r2SCAN+rVV10 predicts that the reaction O-H* + O-Mn(iPr-amd)* → (O)2Mn* + HiPr-amd (later ligand exchange; following O-H* + Mn(iPr-amd)2 → O-Mn(iPr-amd)* + HiPr-amd; the grafted Mn is bonded to one O and one OH of the surface; iPr-amd = N,N'-diisopropylacetamidinato) on amorphous SiO2 with 4.1 OH per nm² (1.45 nm² cell) (remark: one patch of a glass that a learned potential made) has a q_Bader of the reacting O atom at the TS of -1.52 e, a q_Bader of the reacting H atom at the TS of 0.61 e and a q_Bader of the reacting Mn atom at the TS of 1.44 e.